## Al2CrMoNb2V2 (No. 6), 1/1 superlattice
PBEsol results
magnetization M: 0.04 μ_B/atom

## RhPb2 (Cmce)
optPBE-vdW results
mean density of states in a window of roughly ±0.4 eV centred on EF: 0.519 states/eV per atom

## MnSeTe, freestanding sheet, bilayer, parallel stacking, Se over Se
PBEsol results
magnetization M: 1.00 μ_B/atom

## ordered Ta0.5Nb0.5MoC (No. 156)
PET-OMat-S (machine-learned potential) results
elastic stiffness constant C44: 84.95 GPa
Poisson's ratio νH in the Hill approximation: 0.303
longitudinal sound velocity vl (polycrystalline): 6.167 km/s
shear sound speed (polycrystalline): 3.280 km/s
Debye temperature from elastic wave velocities: 460.2 K